bare (101̄0) face of AlN, surface Al atom (bonded to H and 3 N; 0.1 Å above the adsorbate-free surface's top heavy atom; one of 2 alike) beside reacted trisilylamine (split into H7NSi3 (on N) and 2 × H (on Al)), 1.08 nm⁻² coverage
functional: HSE06 ΔSCF on r²SCAN+rVV10 geometries
remark: its lab check passed, but had no case like this; other products may be lower
Al 2p3/2 core-level shift with respect to the substrate line: 0.39 eV

amorphous Al2O3 with 7.2 F per nm², surface Al atom (bonded to F and 2 O, and to C of the adsorbate; 1.1 Å below the adsorbate-free surface's top heavy atom) beside reacted CF2 (split into CF (on Al and O) and F (on Al)), coverage 0.90 per nm²
functional: r²SCAN ΔSCF on r²SCAN+rVV10 geometries
remark: its lab check passed, but had no case like this; one small patch, and a learned potential made the glass; the surface is metastable, as it has a lower form; other products may be lower
Al 2p3/2 core-level shift with respect to the substrate line: -0.61 eV
initial-state component of the Al 2p3/2 binding energy shift with respect to the substrate line: -1.02 eV
final-state (screening) contribution to the Al 2p3/2 binding energy shift from the substrate line: 0.41 eV

bare (110) face of RuAl, surface Al atom (bonded to 6 Ru and 4 Al, and to Mg of the adsorbate; 0.1 Å below the adsorbate-free surface's top heavy atom; one of 2 alike) beside intact adsorbed MgCp2, 1.00 nm⁻² coverage
functional: r²SCAN ΔSCF on r²SCAN+rVV10 geometries
remark: its lab check passed, but had no case like this; partly dissociated, with a bond stretched by over 18%; at best metastable, as a reacted form is lower
Al 2p3/2 core-level shift with respect to the substrate line: 0.22 eV
initial-state component of the Al 2p3/2 binding energy shift with respect to the substrate line: 0.43 eV
final-state (screening) contribution to the Al 2p3/2 binding energy shift from the substrate line: -0.21 eV

β-Si3N4(0001) with 6.0 F and 6.0 NH per nm², Al atom (in C4H10Al; bonded to 2 C, and to 2 F of the surface) of reacted AlEt3 (split into C4H10AlF (with F from the slab, on F) and C2H5 (on Si)), coverage 0.67 per nm²
functional: r²SCAN ΔSCF on r²SCAN+rVV10 geometries
remark: not checked against measurements; other products may be lower
Al 2p3/2 binding energy shift with respect to Al bound to 3 C in gas-phase triethylaluminum: -0.02 eV
initial-state part of the Al 2p3/2 shift (relative to Al bonded to 3 C in gaseous AlEt3): 0.52 eV
final-state (screening) part of the Al 2p3/2 shift (relative to Al bonded to 3 C in gaseous AlEt3): -0.54 eV